Simulation summary

a free-standing (011) film of 7 cation layers cut from antipolar orthorhombic (Pbca) Hf0.5Zr0.5O2, indexed on a 10.0 × 5.2 × 5.1 Å cell, Hf and Zr in alternate planes, bare by r2SCAN+rVV10 (remark: not checked against measurements) -> tensile (+) or compressive (−) surface stress along the cell's 7.29 Å axis 5.55 N/m, surface stress in the in-plane direction orthogonal to the 7.29 Å edge of the surface cell (positive values tensile) -0.78 N/m, absolute value of the shear surface stress τxy with x parallel to the 7.29 Å lattice vector 0.02 N/m